First-principles data

Cd primary knock-on atom in GaSb strained by −2.5% | PBEsol | relaxation volume of the defect pair: -19.4 Å3
Cd primary knock-on atom in AlAs strained by −2.5% | PBEsol | relaxation volume of the defect pair: -11.8 Å3
Sn knocked out of GaSb at −1.15% strain | PBEsol | relaxation volume of the defect pair: -15.3 Å3